formula, symmetry, theory, B0 [GPa], experimental value
Mn4GaC2As, P-6m2, DFT (r2SCAN), 156, -
Cu₂Ti₃Zr, P4mm, DFT (r2SCAN), 128, -
VUC₂, Pnma, DFT (r2SCAN), 248, -
Hg(NO3)I, Pnma, r2SCAN+rVV10, 16, -
rock salt NiO, -, r2SCAN+U, 213, "bulk modulus 205 GPa (bunsenite, single crystal, 298 K, adiabatic)"
BaGaAlTe4, P4/nbm, r2SCAN+rVV10, 26, -
GaYCa₂O, P4/mmm, DFT (r2SCAN), 70, -
Ag₂Ba₃Te₄, C2/m, r2SCAN+rVV10, 36, -
Al₄CuLa, Cmcm, DFT (r2SCAN), 83, -
Mn₁₂N₅, P3̄1m, DFT (r2SCAN), 96, -
MnAgO₃, Im3̄, r2SCAN+U, 192, -
AgVS₂O₈, R3̄, r2SCAN+U, 44, -
Au₇Ni, Fm3̄m, DFT (r2SCAN), 159, -
InCu₄Ca, F4̄3m, DFT (r2SCAN), 98, -
Al₈Mn₄Zr, I4/mmm, DFT (r2SCAN), 111, -
C10H4F2, P21/c, r2SCAN+rVV10, 12, -